| compound | symmetry | theory | result |
|---|---|---|---|
| Hf2Pt2InBi | I-42d | r2SCAN shifted to the HSE06 gap + SOC | refractive index at 589 nm (across c) 5.30; refractive index at 589 nm (along c) 5.48 |
| argyrodite-type Ag7TaS6 | Pc | r2SCAN shifted to the HSE06 gap | refractive index at 589 nm (at 12° from a) 3.03; refractive index at 589 nm (along b) 3.14; refractive index at 589 nm (at 25° from c) 3.19 |
| TlCuPu2Se4 | Cmcm | r2SCAN+rVV10 shifted to the HSE06 gap | refractive index at 589 nm (along a) 3.28; refractive index at 589 nm (along b) 3.09; refractive index at 589 nm (along c) 2.98 |
| C16H48Si8 | P-1 | r2SCAN+rVV10 shifted to the HSE06 gap | refractive index at 589 nm (at 30° from b) 1.74; refractive index at 589 nm (at 11° from a) 1.75; refractive index at 589 nm (at 38° from c) 1.81 |
| Rb2In2SnO6 | C2/m | r2SCAN shifted to the HSE06 gap | refractive index at 589 nm (perpendicular to the ab plane) 1.79; refractive index at 589 nm (along b) 1.87; refractive index at 589 nm (along a) 1.87 |
| Rb2Sc2PaS6 | C2/m | r2SCAN+rVV10 shifted to the HSE06 gap | refractive index at 589 nm (along b) 2.07; refractive index at 589 nm (at 3° from a) 2.08; refractive index at 589 nm (nearly perpendicular to the ab plane) 2.10 |
| LiSc2Cl6 | R3 | r2SCAN shifted to the HSE06 gap | refractive index at 589 nm (across c) 1.92; refractive index at 589 nm (along c) 3.16 |
| Li2BiNpTe4 | P2/m | r2SCAN+rVV10 shifted to the HSE06 gap | refractive index at 589 nm (at 8° from a) 3.86; refractive index at 589 nm (nearly perpendicular to the ab plane) 4.00; refractive index at 589 nm (along b) 4.10 |
| Li2PbNpO6 | R3 | r2SCAN shifted to the HSE06 gap | refractive index at 589 nm (across c) 2.24; refractive index at 589 nm (along c) 2.25 |
| Li2Sc2HfS6 | C2/m | r2SCAN shifted to the HSE06 gap | refractive index at 589 nm (perpendicular to the ab plane) 2.50; refractive index at 589 nm (along a) 2.79; refractive index at 589 nm (along b) 2.80 |
| Cs2NaInBr4 | P2/m | r2SCAN+rVV10 shifted to the HSE06 gap | refractive index at 589 nm (nearly perpendicular to the ab plane) 1.87; refractive index at 589 nm (along b) 1.87; refractive index at 589 nm (at 9° from a) 1.89 |
| SrMgGe2O6 | C2/c | r2SCAN shifted to the HSE06 gap | refractive index at 589 nm (at 17° from c) 1.75; refractive index at 589 nm (along b) 1.77; refractive index at 589 nm (at 33° from a) 1.79 |
| Mg30CoMnO32 | P4/mmm | r2SCAN+U shifted to the HSE06 gap | refractive index at 589 nm (across c) 1.71; refractive index at 589 nm (along c) 1.72 |
| Ruddlesden–Popper NaSmTiO4 | P4/nmm | r2SCAN shifted to the HSE06 gap | refractive index at 589 nm (across c) 2.01; refractive index at 589 nm (along c) 2.08 |
| K2HoErTe4 | P2/m | r2SCAN+rVV10 shifted to the HSE06 gap | refractive index at 589 nm (perpendicular to the ab plane) 2.58; refractive index at 589 nm (along b) 2.88; refractive index at 589 nm (along a) 2.88 |
| CuB2C8N8 (copper(II) tetracyanoborate) | C2/m | r2SCAN+rVV10 shifted to the HSE06 gap | refractive index at 589 nm (at 36° from a) 1.59; refractive index at 589 nm (along b) 1.60; refractive index at 589 nm (at 40° from c) 1.60 |